DFT results

Compound & Space group & Method & Remark & Result \\
\hline
tetragonal Ni$_{5}$MnP & P4/mmm & r2SCAN & - & μ_0M_s 0.66 T; spin polarization ratio at the Fermi level 14 % \\
orthorhombic Al$_{7}$Mn$_{5}$Hf & Imm2 & r2SCAN & metallic, and in good metals electrons carry most of the heat & ratio of bulk modulus to shear modulus 1.25; compressional wave velocity 6.14 km/s; transverse elastic wave velocity v$_{t}$ 3.82 km/s; mean sound velocity v$_{m}$ 4.21 km/s; Debye temperature T$_{D}$ 513 K; κ$_{L}$,min 1.3 W/(m·K) \\
NiCuZn4 & C2/m & r2SCAN & - & heat of formation -0.13 eV per atom \\
NiCoS4 & P21/c & r2SCAN & - & bulk resistivity times mean free path along the axis where the product is largest 73.0 ×10⁻¹⁶ Ω m²; spin polarisation of the current 100 % \\
Ti2RhAu6 & C2/m & r2SCAN & - & heat of formation -0.34 eV per atom \\
trigonal CsNO$_{3}$ & P3$_{1}$ & r2SCAN & - & mean Cs Bader volume 35.1 Å^3; mean N Bader volume 5.4 Å^3; mean O Bader volume 15.8 Å^3 \\
monoclinic Ag$_{5}$PdMg$_{4}$ & C2/m & r2SCAN & - & intensity reflection coefficient at 450 nm 64 %; intensity reflection coefficient at 550 nm 69 %; intensity reflection coefficient at 633 nm 86 %; intensity reflection coefficient at 650 nm 88 % \\
orthorhombic VAmS$_{3}$ & Pnma & r2SCAN & - & DOS(E$_{F}$) (with SOC) 0.88 per eV per atom \\